DFT-HSE06 gives SnSrS2 (space group Pmn21, orthorhombic) a length of lattice vector a of 4.168 Å, a lattice parameter b of 11.92 Å and a c lattice constant of 4.279 Å.
DFT-r2SCAN predicts that CaSrBa2 (space group P4mm, tetragonal) has a length of lattice vector a of 4.974 Å and a c lattice constant of 9.241 Å.